DFT results

The etch step NF3(g) → 3 F (each on 1 Si) + N (on 1 N), with the surface's Si-N parted, and Si-N and Si-N formed (NF3 breaking its N-F bond) on β-Si₃N₄(0001) (clean surface) (in-plane cell area of 1.50 nm²) was studied in r²SCAN+rVV10 (remark: not checked against measurements; the surface is metastable, as it has a lower form), where its adsorption energy before reaction (negative if bound) equals -0.66 eV and its reaction energy (from the separated reactants to the product) equals -13.25 eV.